Calculated properties

Mg2CrNb2O8 in No. 15
functional: r2SCAN+U
field gradient Vzz (Mg): 1.44 ×10²¹ V/m²
field gradient's asymmetry (Mg): 0.53
quadrupole coupling size (Mg): 6.92 MHz
highest NQR line (Mg): 1.98 MHz
field gradient Vzz (Cr): 6.80 ×10²¹ V/m²
field gradient's asymmetry (Cr): 0.00

Tl3BiPu2S6 in No. 12
functional: r2SCAN+rVV10
field gradient Vzz (Bi): -7.56 ×10²¹ V/m²
field gradient's asymmetry (Bi): 0.22
quadrupole coupling size (Bi): 77.1 MHz
highest NQR line (Bi): 12.8 MHz

Na2Ni3(PO4)2(OH)2 in No. 12
functional: r2SCAN+U
field gradient Vzz (Na): -0.71 ×10²¹ V/m²
field gradient's asymmetry (Na): 0.76
quadrupole coupling size (Na): 1.79 MHz
highest NQR line (Na): 0.975 MHz
field gradient Vzz (H): 3.56 ×10²¹ V/m²
field gradient's asymmetry (H): 0.02

silver hexafluorophosphate in No. 148
functional: r2SCAN
field gradient Vzz (Ag): 0.49 ×10²¹ V/m²
field gradient's asymmetry (Ag): 0.00
field gradient Vzz (P): -0.031 ×10²¹ V/m²
field gradient's asymmetry (P): 0.00
field gradient Vzz (F): 19.2 ×10²¹ V/m²
field gradient's asymmetry (F): 0.11

W4Mn3 in No. 191
functional: r2SCAN
field gradient Vzz (Mn): -2.87 ×10²¹ V/m²
field gradient's asymmetry (Mn): 0.05
quadrupole coupling size (Mn): 22.9 MHz
highest NQR line (Mn): 6.86 MHz

K3PaSe8 in No. 121
functional: r2SCAN+rVV10
field gradient Vzz (Pa): -17.2 ×10²¹ V/m²
field gradient's asymmetry (Pa): 0.00

Ba12Ag6In in No. 204
functional: r2SCAN
field gradient Vzz (Ba): -4.60 ×10²¹ V/m²
field gradient's asymmetry (Ba): 0.85
quadrupole coupling size (Ba): 26.3 MHz
highest NQR line (Ba): 14.6 MHz
field gradient Vzz (Ag): 7.57 ×10²¹ V/m²
field gradient's asymmetry (Ag): 0.31

NaLaCdCl6 in P-31c
functional: r2SCAN+rVV10
field gradient Vzz (Na): 0.089 ×10²¹ V/m²
field gradient's asymmetry (Na): 0.00
quadrupole coupling size (Na): 0.224 MHz
highest NQR line (Na): 0.112 MHz
field gradient Vzz (La): 4.90 ×10²¹ V/m²
field gradient's asymmetry (La): 0.00

SrYCoO4 in No. 107
functional: r2SCAN+U
field gradient Vzz (Sr): -3.45 ×10²¹ V/m²
field gradient's asymmetry (Sr): 0.00
quadrupole coupling size (Sr): 25.5 MHz
highest NQR line (Sr): 4.24 MHz
field gradient Vzz (Y): -7.36 ×10²¹ V/m²
field gradient's asymmetry (Y): 0.00

Pt5In in No. 65
functional: r2SCAN
field gradient Vzz (In): 2.10 ×10²¹ V/m²
field gradient's asymmetry (In): 0.34
quadrupole coupling size (In): 39.1 MHz
highest NQR line (In): 6.46 MHz

Cu2GaTe2Se in No. 9
functional: r2SCAN+rVV10
field gradient Vzz (Ga): -2.48 ×10²¹ V/m²
field gradient's asymmetry (Ga): 0.75
quadrupole coupling size (Ga): 10.3 MHz
highest NQR line (Ga): 5.59 MHz
field gradient Vzz (Se): -14.1 ×10²¹ V/m²
field gradient's asymmetry (Se): 0.84

Co3NiSb12 in No. 148
functional: r2SCAN
field gradient Vzz (Co): -1.81 ×10²¹ V/m²
field gradient's asymmetry (Co): 0.35
quadrupole coupling size (Co): 18.4 MHz
highest NQR line (Co): 3.90 MHz
field gradient Vzz (Ni): -1.66 ×10²¹ V/m²
field gradient's asymmetry (Ni): 0.00

InGaSn6 in P4/mmm
functional: r2SCAN
field gradient Vzz (In): -2.21 ×10²¹ V/m²
field gradient's asymmetry (In): 0.00
quadrupole coupling size (In): 41.3 MHz
highest NQR line (In): 6.88 MHz
field gradient Vzz (Ga): -1.63 ×10²¹ V/m²
field gradient's asymmetry (Ga): 0.00

YMg5Ag in Cmcm
functional: r2SCAN
field gradient Vzz (Y): 4.42 ×10²¹ V/m²
field gradient's asymmetry (Y): 0.14
field gradient Vzz (Ag): -4.68 ×10²¹ V/m²
field gradient's asymmetry (Ag): 0.36

AgZn4Al in No. 15
functional: r2SCAN
field gradient Vzz (Ag): 5.73 ×10²¹ V/m²
field gradient's asymmetry (Ag): 0.43
field gradient Vzz (Al): 3.02 ×10²¹ V/m²
field gradient's asymmetry (Al): 0.36
quadrupole coupling size (Al): 10.7 MHz
highest NQR line (Al): 3.14 MHz

BeSiSb2 in I-42d
functional: r2SCAN+rVV10
field gradient Vzz (Sb): -29.1 ×10²¹ V/m²
field gradient's asymmetry (Sb): 0.67
quadrupole coupling size (Sb): 381 MHz
highest NQR line (Sb): 107 MHz